* Si2N2O (space group Cmc21), interstitial H, net spin 0 μB at charge +1 and 1 μB at charge 0: HISS + one-dimensional multiphonon theory with HSE06 coupling (remark: a lower electronic state was found; one charge is never the lowest (negative U); the carrier changes its orbital on the way; one vibration describes it poorly; from an extrapolated curve; other routes probably dominate; such values missed their lab check badly, and real capture can be far faster) direct non-radiative multiphonon capture cross-section for electrons at 300 K, defect initially in charge state +1 4.1e-15 cm²
* reaction H<sub>2</sub>O + Si(SiH<sub>3</sub>)<sub>4</sub> → Si(OH)(SiH<sub>3</sub>)<sub>3</sub> + SiH<sub>4</sub> in aqueous solution, purely implicit solvation in pure water, undissociated molecules at 1 M: r²SCAN-D4/SMD//B3LYP-D4 (remark: checked against only a few measurements) free energy of reaction ΔG<sub>r</sub> (T = 25 °C) -39.5 kJ mol⁻¹
* oxygen vacancy (V_O) in the vicinity of the Al<sub>2</sub>O<sub>3</sub>/Ge(001) interface, 0.4 Å into the amorphous Al2O3 from interface 1, the upper (001) face of Ge against Al2O3, total charge +1, reaction: H in the O vacancy → the vacancy + H on a nearby anion: HISS + transition-state theory with a kT/h prefactor (remark: one path at one site in one model; an end point may not be fully relaxed; may include a change elsewhere in the stack; more than one step, with one saddle converged; not checked against measurements) log₁₀ of the forward reaction rate (s⁻¹) including zero-point energy at 125 °C -9.6, log₁₀ of the forward reaction rate (s⁻¹) including zero-point energy at 400 °C -0.2
* gas-phase reaction Bi(NEt2)3 → Bi(NHEt)(NEt2)2 + C2H4: ωB97M-V//PBE0-D3(BJ) (remark: not checked against measurements) one-step enthalpic barrier at 298 K 252.6 kJ mol⁻¹, one-step free-energy barrier, ΔG‡, at T = 298 K and p = 1 bar 256 kJ mol⁻¹, one-step free-energy barrier, ΔG‡, at T = 500 K and p = 1 bar 256 kJ mol⁻¹, one-step free-energy barrier, ΔG‡, at T = 700 K and p = 1 bar 256 kJ mol⁻¹
* elementary step CH<sub>3</sub>C(O)CHC(CH<sub>2</sub>)O* + * → CH<sub>3</sub>C(O)CHCCH<sub>2</sub>* + O* on NiSi<sub>2</sub>(111) with Si termination: optB88-vdW//rev-vdW-DF2 (remark: not checked against measurements) surface reaction energy ΔE, each adsorbate in its own cell 0.07 eV
* scandium trialuminide (space group Pm-3m, no. 221), off-center Ir on the Sc site: r²SCAN + defect scattering theory (remark: not checked against measurements) specific residual resistivity (dilute limit) 29.9 μΩ cm per at.%
* bare Cu(111), reaction HfCp(NMe2)3 → Hf(C5H5)(NMe2)2* + NMe2* (HfCp(NMe2)3 = (cyclopentadienyl)tris(dimethylamido)hafnium) at a full inhibitor layer of 1,3-dimethylimidazol-2-ylidene (bound by IMe → C5H7N2* + ½ H2; 3.4 per nm²), less one molecule per cell,, 1.48 nm² cell, gas at 10 Pa: transition-state theory on optB88-vdW//r²SCAN+rVV10 (remark: not checked against measurements; the inhibitors move aside, over an unknown barrier; the product can fall back, so it assumes a further step that takes 1 s; with estimated vibrations) log10 of the net turnover frequency in s⁻¹ at 150 °C, neglecting competing reactions -33.7, log10 of the net turnover frequency in s⁻¹ at 250 °C, neglecting competing reactions -30.6, log10 of the net turnover frequency in s⁻¹ at 350 °C, neglecting competing reactions -28.4
* diamond-cubic germanium, Ga interstitial migration, path: the lowest for long-range travel, charge +1: GGA-PBEsol (remark: the same calculation in r2SCAN missed its lab check) minimum eigenvalue of ΔP<sub>ij</sub> = P<sub>ij</sub>(saddle) − ⟨P<sub>ij</sub>(ground state)⟩, averaged over orientations, P being the elastic dipole tensor (positive for expansion) -4.8 eV, intermediate principal component of the activation elastic dipole, saddle point minus orientation-averaged ground state (positive if it expands the crystal) 5.4 eV, largest principal value of the saddle-point elastic dipole tensor relative to the orientationally averaged ground-state dipole tensor (positive for lattice expansion) 5.4 eV